At the r²SCAN+rVV10 level, calcium-ferrite-type Co2CaO4 (partner: Pd(001)) shows a work of adhesion to Pd(001) (r2SCAN+rVV10) of 1.85 J/m², an adhesion-to-cohesion ratio for contact with palladium (001) at the r²SCAN-rVV10 level of 0.44 and an interface energy with Pd(001) (r2SCAN+rVV10) of 2.63 J/m².